First-principles data

| formula | symmetry | case | theory | remark | isotropic ¹³C hyperfine coupling a [MHz] | axial ¹³C hyperfine coupling b (A∥ = a + 2b) [MHz] | net spin on the atom (in its Voronoi cell) [electrons] |
|---|---|---|---|---|---|---|---|
| 4H-SiC | P63mc | P on Si's site next to interstitial O, 4H polytype, charge 0, spin 1/2, on the hexagonal site of Si, about Cs symmetry, nucleus: C with 1 P at 1.83 Å and 3 Si at 1.84 to 1.90 Å, 1.83 Å from the atom with the most spin | DD-PBE0 on HSE06 geometries | this charge is never the stable one | 61.9 | 5.74 | 0.070 |